Compound, Symmetry, System, Method, Remark, Result
NbTiC, P4/nmm, -, GGA-PBEsol, -, volume 13 Å³ per atom
MgRuCuSi, F-43m, -, HSE06, doubtful: it includes the strain energy of another functional's geometry, formation energy -0.2 eV per atom
Ti4AlN2S, P-6m2, lattice parameters set to Ti4AlC2S values, rSCAN, -, density of states within about 0.2 eV of the Fermi level 0.526 states/eV per atom
In4Al2AsSb5, P3m1, -, LDA, doubtful: it includes the strain energy of another functional's geometry, formation energy -0.1 eV per atom